Calculated properties

hexagonal BN(0001) with a BaF₂(111) overlayer
functional: r2SCAN+rVV10
work of separation: 0.315 J/m²
shortest distance across: 2.74 Å
interface dipole: 0.0237 eV

AgYTe₂(001) with a BaAg₅(0001) overlayer
functional: r2SCAN+rVV10
remark: this method failed a lab check: work of separation
work of separation: 0.922 J/m²

TaSi₂(0001) with a TaN(10-10) [P-6m2] overlayer
functional: r2SCAN+rVV10
work of separation: 2.60 J/m²
shortest distance across: 1.82 Å
contact potential: 1.26 eV

Pnma ScAlO3(100) on F-43m AlAs(110)
functional: r2SCAN+rVV10
work of separation: 0.761 J/m²
shortest distance across: 1.81 Å
interface dipole: -1.17 eV

ferroelectric orthorhombic HfO₂(110) with a GaAs(110) overlayer
functional: r2SCAN+rVV10
work of separation: 0.848 J/m²
shortest distance across: 1.85 Å
interface dipole: 1.90 eV

double-layer HfSe₂
functional: r2SCAN+rVV10
remark: this method failed a lab check: work of separation
work of separation: 0.284 J/m²

Hf₅Te₄(110) with a Pd(100) overlayer
functional: r2SCAN+rVV10
work of separation: 2.78 J/m²
shortest distance across: 2.49 Å
contact potential: 1.74 eV

CdCl₂(0001) with a RuSb₂(010) overlayer
functional: r2SCAN+rVV10
work of separation: 0.213 J/m²
shortest distance across: 3.74 Å
interface dipole: 0.120 eV

Fm-3m SrF2(110) on I-42d ZnSnAs2(110)
functional: r2SCAN+rVV10
work of separation: 0.654 J/m²
shortest distance across: 2.16 Å
interface dipole: -1.95 eV

SiB₃(010) with a NaBr(100) overlayer
functional: r2SCAN+rVV10
work of separation: 0.430 J/m²
shortest distance across: 2.46 Å
interface dipole: -0.853 eV

AuSn₄(001) with a Sc₂C(0001) overlayer
functional: r2SCAN+rVV10
work of separation: 2.67 J/m²
shortest distance across: 2.85 Å
contact potential: -0.127 eV

MgS(100) with a Co₂FeAl(100) overlayer
functional: r2SCAN+rVV10
remark: this method failed a lab check: work of separation
work of separation: 1.53 J/m²